Computed values

formula; symmetry; system; method; remark; K_0 [GPa]; observed
monoclinic Cd1 Mg2 S4 Sn1; C2/m, #12; in the Mg2SnCdSe4 lattice; DFT (PBEsol); -; 39; -
UPd2Sn3; P6/mmm; -; PET-OMat-S (machine-learned potential); not the ground state; 81; -
Y2PbC; P63/mmc; on the lattice of Y2SnC; r2SCAN meta-GGA; -; 88; -
SrZrSb2; R-3m; -; PET-OMAD-S (machine-learned potential); -; 56; -
orthorhombic Co1 Ta1; Pnma, #62; -; HSE06 hybrid DFT; -; 250; -
tetragonal Ga1 Mg1 Ni2; P42/mmc, #131; -; DFT (PBEsol); -; 127; -
orthorhombic Au2 K2 Te4 Ti1; C222, #21; -; PET-MAD-S 1.6 (machine-learned potential); -; 26; -
tetragonal Al1 Cu5 Zn2; I4/mmm, #139; -; DFT (PBEsol); -; 144; -
dhcp Pd; -; -; PET-MAD-S 1.6 (machine-learned potential); -; 171; Pd (fcc, Fm-3m): bulk modulus = 180 GPa
tetragonal Li3 Nb1 O4; I4/mmm, #139; -; vdW-DF2; -; 93; -
tetragonal F2 I2 Rb2 Sr1; I4/mmm, #139; -; PBEsol+D3; -; 25; -
tetragonal C1 Co2 Mg1 Ru1; P4/mmm, #123; -; DFT-LDA; doubtful; 243; -
hexagonal Ba1 Co3 Ni2; P6/mmm, #191; -; DFT (PBEsol); -; 123; -
HfTi2MoC2N2; C2; C2 order; PET-OMat-S (machine-learned potential); -; 247; -
hexagonal Cs1 Ir1 S2; P63/mmc, #194; -; BEEF-vdW; -; 66; -
tetragonal Ag4 Al1 Zn5; P4/mmm, #123; -; MACE-MPA-0 (machine-learned potential); -; 76; -